Computed values

Within r2SCAN, Sr2AlZrO6 in Fm-3m is found to have a μ_0M_s of 0.093 T and a spin polarization P at the Fermi energy of -74 %.

Within r2SCAN, Hf6FeSn2 in P-62m is found to have a μ_0M_s of 0.055 T and a spin polarization P at the Fermi energy of -11 %.

Within r2SCAN, Hf4ZrMnSb2 in I4/mcm is found to have a μ_0M_s of 0.12 T and a spin polarization P at the Fermi energy of 24 %.

Within r2SCAN+U, RbKPuO4 in Cmcm is found to have a μ_0M_s of 0.18 T.

CsPa2Cl8 in P-1 was studied in r2SCAN+rVV10, where its μ_0M_s equals 0.10 T.

Within r2SCAN, Sc6CrBi2 in P-62m is found to have a μ_0M_s of 0.049 T and a spin polarization P at the Fermi energy of 34 %.

Ni5PtZn2 in Cmmm was studied in r2SCAN, where its μ_0M_s equals 0.35 T and its spin polarization P at the Fermi energy equals -55 %.

Within r2SCAN, KPaVO5 in C2/c is found to have a μ_0M_s of 0.088 T.

Within r2SCAN, La8IrAu2C in P-1 is found to have a μ_0M_s of 0.029 T and a spin polarization P at the Fermi energy of 11 %.

Within r2SCAN, Co2TiGa in P4/mmm is found to have a μ_0M_s of 0.24 T and a spin polarization P at the Fermi energy of 96 %. Experiment gives Co2TiGa (L2_1, Fm-3m) a saturation moment per atom of 0.188 μB.

Mn2RhS6 in C2/m was studied in r2SCAN+rVV10, where its μ_0M_s equals 0.37 T and its spin polarization P at the Fermi energy equals 37 %.

Within r2SCAN+U+rVV10, NH4NiPO4·6H2O in Pmn21 is found to have a μ_0M_s of 0.10 T.

CaFeO3 in Imma was studied in r2SCAN+U, where its μ_0M_s equals 0.87 T and its spin polarization P at the Fermi energy equals 100 %.

Within r2SCAN, MnPd6Pt in Fm-3m is found to have a μ_0M_s of 0.65 T and a spin polarization P at the Fermi energy of -52 %.

MnFePt4Ga2 in P4/mmm was studied in r2SCAN, where its μ_0M_s equals 0.79 T and its spin polarization P at the Fermi energy equals -49 %.

Within r2SCAN, V4CoRu5 in P4/mmm is found to have a μ_0M_s of 0.083 T and a spin polarization P at the Fermi energy of -59 %.